PW91 predicts that a (0 0 1)-oriented surface of osbornite (titanium nitride) (t_film = 16.8 Å) has an average DOS within approximately ±0.2 eV of the Fermi level of 0.416 states/eV per atom.
LDA predicts that a nanosheet of PbSnSe3 (P3m1, no. 156) (2 ML) has an average DOS within approximately ±0.2 eV of the Fermi level of 0.290 states/eV per atom.